r2SCAN meta-GGA gives a Zn2SiO5(010) slab [Imm2] (terminated by 2 O, with 2 Zn beneath) a surface energy γ of 1.00 J/m².

r2SCAN meta-GGA gives a neutral O monovacancy in Y7ScO12 [C2/c] (site 8f at 0.13 0.36 0.03, O-rich) an energy of formation of 6.89 eV.

r2SCAN with HSE06 band edges gives a H interstitial in Ca2ZrTiSi2O10 [P-1] (in the growth that favours it most) (remark: further charges may be stable) a ΔHf (EF = E_VBM + Eg/2) of -0.09 eV.

r2SCAN meta-GGA predicts that a EuMoO4F(100) slab [P2_1/c] (O-terminated, with a half-occupied layer of O, Mo, O and O beneath, from the bulk band edges) has an electron affinity χ of 8.28 eV.

HSE06 hybrid DFT gives a Li interstitial in wurtzite BP a (+/0) defect level above the top of the valence band of 1.65 eV and a (+/0) defect level below the bottom of the conduction band of 0.06 eV.

r2SCAN meta-GGA predicts that SrV2O6 [C2/c] has a calculated energy band gap of 3.62 eV.

DD-RSH-CAM gives O incorporated on the N sublattice in anti-ReO3 Cu3N a (+/0) defect level above the top of the valence band of 1.26 eV and a (+/0) defect level below the bottom of the conduction band of 0.02 eV.

r2SCAN+rVV10 gives a chalcopyrite ZnGeSb2(001) slab (terminated by a half-occupied layer of Sb, with ZnGe beneath) a displacement of surface antimony atoms away from the middle of the slab of 0.15 Å.

r2SCAN+rVV10 predicts that HfSnSe4 [P2/m] has an atomic volume of 26.0 Å3/atom.

r2SCAN with HSE06 band edges predicts that CaMg(AsO4)F [C2/c] (remark: only lower bounds) has a p-type doping limit above the VBM of 1.68 eV and an n-type Fermi-level limit below the conduction band edge of 1.22 eV.

r2SCAN with HSE06 band edges predicts that Mg incorporated on the Y sublattice in SrY2Si3O10 [P-1] (site 2i at 0.34 0.24 0.69) (remark: further charges may be stable) has a (0/−) defect level above the top of the valence band of 1.87 eV and a (0/−) defect level below the bottom of the conduction band of 4.94 eV.

r2SCAN with HSE06 band edges predicts that N incorporated on the S sublattice in CuCdGaS3 [Cm] (site 2a at 0.15 0 0.87, in the growth that favours it most) (remark: further charges may be stable) has a ΔHf (EF = E_VBM + Eg/2) of 1.81 eV.

r2SCAN with HSE06 band edges gives F incorporated on the O sublattice in Ba2ZrTiO6 [Fm-3m] (remark: further charges may be stable) a zero-phonon transition energy for hole capture by the q = 0 defect of 3.66 eV, a reorganization energy for hole capture by the q = 0 defect of 0.84 eV, a mean energy of the phonons coupled to hole capture by a centre of charge 0 of 82 meV, a Huang–Rhys factor (lower bound) for hole capture in the 0 charge state of 10.1, a classical hole capture barrier (q = 0) of 2.39 eV and an Eem (radiative h⁺ capture, initial charge 0) of 2.83 eV.

r2SCAN meta-GGA gives a vacancy of O next to interstitial H in α-Al2O3 [R-3c] an Eb (positive = bound) for V_O^2+ + H_i^+ -> (V_O–H_i)^3+ of -0.15 eV, an Eb (positive = bound) for V_O^0 + H_i^- -> (V_O–H_i)^- of 0.48 eV and an Eb (positive = bound) for V_O^2- + H_i^- -> (V_O–H_i)^3- of 0.64 eV.

HSE06 hybrid DFT predicts that a Ca monovacancy in CaGa2S4 [Fddd] (site 8b at 0.12 0.12 0.62) has a (2+/0) defect level above the top of the valence band of 0.68 eV, a (2+/0) defect level below the bottom of the conduction band of 3.27 eV, a (0/2−) defect level above the top of the valence band of 1.11 eV and a (0/2−) defect level below the bottom of the conduction band of 2.84 eV.

DD-RSH-CAM predicts that a Cu self-interstitial in CaCuN [P4_2/mmc] has a (+/0) defect level above the top of the valence band of 1.88 eV and a (+/0) defect level below the bottom of the conduction band of 0.01 eV.

r2SCAN with HSE06 band edges gives N incorporated on the O sublattice in Zn2SiO4-III (site 4c at 0.06 0.25 0.24) an unpaired-electron count n_unp at a net charge of +1 of 0.00, an unpaired-electron count n_unp at a net charge of 0 of 1 and an unpaired-electron count n_unp at a net charge of -1 of 0.00.

r2SCAN with HSE06 band edges predicts that O vacancy in rhombohedral LaGaO3 [R-3c] (in the growth that favours it most) has a ΔHf (EF = E_VBM + Eg/2) of 0.64 eV.

r2SCAN with HSE06 band edges gives Sb on Ge's site in stannite Cu2HgGeS4 [I-42m] (in the growth that favours it most) a ΔEf(q = +1) with the Fermi energy at the VBM of 0.48 eV.

r2SCAN meta-GGA predicts that a RbCrO3Cl(10-1) slab [P2_1/c] (Cl-terminated, with a half-occupied layer of O and CrO beneath) has a surface energy γ of 0.13 J/m².

r2SCAN meta-GGA gives a La2MgO4(101) slab [I4/mmm] (O-terminated, with La beneath, from the bulk band edges) an ionization potential of 4.64 eV.

HSE06 hybrid DFT gives a Bi4GeS7(0001) slab [P-3m1] (S-terminated, with Bi, S and Ge beneath, from the bulk band edges) an ionization potential of 6.39 eV.

r2SCAN meta-GGA predicts that a C15 TmIr2(100) slab (terminated by a half-occupied layer of Ir, with Tm beneath) has a surface energy γ of 2.26 J/m².

r2SCAN with HSE06 band edges predicts that a Ca-on-In antisite defect in CaIn2O4 [Fd-3m] (remark: further charges may be stable) has a (0/−) defect level above the top of the valence band of 0.94 eV and a (0/−) defect level below the bottom of the conduction band of 2.62 eV.

HSE06 hybrid DFT predicts that a CoSb2S2O4F12(001) slab [P-1] (F-terminated, with F and O beneath, from the bulk band edges) has an ionization potential of 9.13 eV.

r2SCAN meta-GGA gives Y on Ca's site in CaF2 [Fm-3m] (remark: the host may rearrange around Y_Ca(-1)) a (+/−) defect level above the top of the valence band of 7.65 eV.

r2SCAN with HSE06 band edges gives a H interstitial in AgZnVO4 [I-4] (in equilibrium with the phases into which the crystal would decompose) a ΔEf(q = +1) with the Fermi energy at the VBM of -0.73 eV, a ΔEf(q = 0) with the Fermi energy at the VBM of 1.96 eV and a ΔEf(q = -1) with the Fermi energy at the VBM of 5.39 eV.

r2SCAN meta-GGA predicts that a CrSi2-type NbGe2(0001) slab (NbGe2-terminated, with NbGe2 beneath) has a displacement of surface niobium atoms away from the middle of the slab of -0.10 Å and a displacement of surface germanium atoms away from the middle of the slab of 0.17 Å.

HSE06 hybrid DFT gives a Sr2YGaTe5(010) slab [Cmc2_1] (terminated by a half-occupied layer of Te, with Te beneath, from the bulk band edges) an electron affinity χ of 4.74 eV.

r2SCAN meta-GGA gives Gd4B3C4 [P2/m] a total magnetic moment per atom of 0.00 μ_B/atom.

r2SCAN meta-GGA gives a Zn4P6ON12(110) slab [I-43m] (terminated by a half-occupied layer of P, with 2 N, Zn and P2N3 beneath) a calculated surface bandgap Eg of 1.57 eV.

HSE06 hybrid DFT gives F on O's site next to N on O's site in monoclinic ZrO2 [P21/c] (remark: F_O–N_O(+6) may not be converged; F_O–N_O(+5) may not be converged) a (6+/5+) defect level above the top of the valence band of 0.81 eV and a (6+/5+) defect level below the bottom of the conduction band of 4.40 eV.